{"compound": "excess Zn atom in non-crystalline La₂Si₂O₇", "system": "charge 0, mean over cells' lowest sites", "method": "DFT (r2SCAN)", "remark": "this method missed its lab check; a learned potential made the glass", "shortest Zn–X distance (X = any atom) [angstrom]": 2.09}
{"compound": "excess Zn atom in non-crystalline Si₂N₂O", "system": "charge +1, mean over cells' lowest sites", "method": "DFT (r2SCAN)", "remark": "this method missed its lab check; a learned potential made the glass; the guest binds to a flaw of the glass in some cells", "shortest Zn–X distance (X = any atom) [angstrom]": 1.99}
{"compound": "excess Zn atom in non-crystalline MgSiO₃", "system": "charge 0, mean over cells' lowest sites", "method": "DFT (r2SCAN)", "remark": "this method missed its lab check; a learned potential made the glass", "shortest Zn–X distance (X = any atom) [angstrom]": 2.22}
{"compound": "GaSb", "space_group": "F4̄3m", "system": "interstitial zinc at the 90° Shockley partial with an gallium core, Burgers vector 1/6⟨112⟩, line along ⟨110⟩, glide plane (111), core structure: glide set, with the double-period reconstruction, one defect per 17.3 Å of line", "method": "DFT (r2SCAN)", "distance between zinc and its closest atom in the bulk, charge 0 [angstrom]": 2.57, "Lowdin charge of Zn, bulk defect in charge state 0 [e]": 1.18, "relaxation volume Ω_rel in the bulk for charge state 0 [Å^3]": 15.6}
{"compound": "Ag", "space_group": "Fm-3m", "system": "Zn on Ag's site at the 1/2⟨110⟩ edge dislocation, Burgers vector 1/2⟨110⟩, line along ⟨112⟩, glide plane (111), one defect per 9.9 Å of line", "method": "DFT (PBEsol)", "shortest interatomic distance to Zn at the core [angstrom]": 2.67, "Löwdin atomic charge of Zn at the dislocation core [e]": 0.74, "lowest-energy site to core center distance [angstrom]": 5.5, "percentage excess in Voronoi volume at its preferred site in the pristine core [%]": -2.0}
{"compound": "Nb", "space_group": "Im3̄m", "system": "substitutional Zn (Nb site) at the 1/2⟨111⟩ dislocation of screw character, Burgers vector 1/2⟨111⟩, line along ⟨111⟩, one defect per 8.5 Å of line", "method": "DFT (PBEsol)", "nearest-neighbor distance of Zn in the bulk [angstrom]": 2.82, "net charge on the zinc atom from Löwdin population analysis, in the bulk [e]": 1.06}